DFT results

formula, space group, system, functional, calculated band gap [eV]
NaLiBe2Sb2, P-3m1, "+3.6% uniaxial strain along [11-20], other dimensions held", evGW0@r2SCAN, 1.38
Pd5Si, #155, -, PBEsol, 0.00